Simulation summary

| crystal | symmetry | system | functional | ionization potential [eV] |
|---|---|---|---|---|
| Al3PAs2 | I-4m2, tetragonal | (100) facet, t_film = 5.9 Å | GGA-PBEsol | 5.43 |